| compound | space group | system | functional | electron affinity [eV] |
|---|---|---|---|---|
| uranium bismuth oxide (UBi<sub>2</sub>O<sub>6</sub>) | P-3m1 | (11-20) facet, 5.8 Å thick | HSEsol | 3.4 |
| ordered In<sub>0.5</sub>Ga<sub>0.5</sub>P<sub>0.5</sub>Sb<sub>0.5</sub> (11-20) surface | P3m1 | 4.2 Å thick | r2SCAN | 3.8 |
| orthorhombic AgInSe<sub>2</sub> (010) surface | - | 8.5 Å thick | PBEsol+D3 | 4.5 |
| ordered Ga<sub>0.2</sub>Al<sub>0.8</sub>N (100) surface | I-4 | 13.9 Å thick | rev-vdW-DF2 | 5.1 |